Computed values

| formula | case | method | remark | QTAIM charge of the reacting Si atom in the transition state [e] | QTAIM charge of the reacting O atom in the transition state [e] | QTAIM charge of the reacting Cl atom in the transition state [e] | QTAIM charge of the reacting H atom in the transition state [e] |
|---|---|---|---|---|---|---|---|
| α-cristobalite SiO$_2$(101) with 4.9 NH$_2$ per nm² | etch step (*O)SiF3 + HCl(g) → *OH + SiClF3(g) (HCl breaking the last Si-O back bond; once the site has reacted with 2 HF), supercell cross-section 1.63 nm² | r2SCAN+rVV10 | the surface is metastable, as it has a lower form; charges from the smooth valence density | 3.25 | -1.55 | -0.68 | 0.62 |